{"formula": "In4NP3", "sg": "Cm", "xc": "DFT (r2SCAN)", "mean distance from the P site to its 4 nearest neighbours [Å]": 2.537}
{"formula": "InGa2Al2P5", "sg": "Cm", "xc": "DFT (r2SCAN)", "mean distance from the P site to its 4 nearest neighbours [Å]": 2.405}